When F4MnZn(010) surface [#14] (slab thickness = 7.2 Å) is calculated with hybrid DFT (HSE06) (remark: not the ground state), the ionization energy is 7.88 eV.
We ran r2SCAN+D3(BJ) on a sheet of Se2Te [#166] (thickness of 2 layers) (remark: doubtful: the reference from which the result counts may be unsound) and found that its ionization energy is 5.70 eV.
We ran HSE06+D3 on a sheet of Hf2S6Sn [#162] (thickness of 3 layers) and found that its ionization energy is 7.25 eV.
When Ga2GeTe(110) surface [#122] (slab thickness = 4.2 Å) is calculated with DFT-PBEsol, the ionization energy is 5.02 eV.
When the (100) surface of K2CN2 [C2/m] (8.1 Å film) is calculated with DFT-PBEsol, the ionization energy is 3.24 eV.
We ran DFT (LDA) on the (100) surface of RbLiO [Pnma] (9.7 Å film) and found that its ionization energy is 2.75 eV.
We ran DFT-PBEsol on Bi2O2Sr2Te3(010) surface [#12] (slab thickness = 8.5 Å) and found that its ionization energy is 4.30 eV.
When I6MnSbTl(11-20) surface [#149] (slab thickness = 3.8 Å) is calculated with HISS, the ionization energy is 6.59 eV.
When AgAsO3(10-11) surface [#148] (slab thickness = 12.4 Å) is calculated with HISS, the ionization energy is 8.10 eV.
We ran DFT (LDA) on the (10-11) surface of SrAg2Te2 [P-3m1] (7.1 Å film) and found that its ionization energy is 4.54 eV.
We ran DFT-PBEsol on N5Sc4Y(100) surface [#12] (slab thickness = 9.3 Å) and found that its ionization energy is 3.81 eV.
When Bi4S5Se(010) surface [#12] (slab thickness = 6.1 Å) is calculated with HSE12s, the ionization energy is 5.70 eV.
We ran r2SCAN+D3(BJ)-ATM on the (100) surface of bismuth phosphate (BiPO4) [#63] (slab thickness = 10.5 Å) and found that its ionization energy is 7.62 eV.
When a sheet of Bi3S2SbTe4 [#6] (thickness of 2 layers) is calculated with DFT (LDA) (remark: doubtful), the ionization energy is 4.98 eV.
We ran TASK on the (010) surface of Mg2Cd2STe3 [Cm] (8.9 Å film) and found that its ionization energy is 6.00 eV.
When Al2AsBP2(100) surface [#119] (slab thickness = 7.3 Å) is calculated with optB86b-vdW, the ionization energy is 5.04 eV.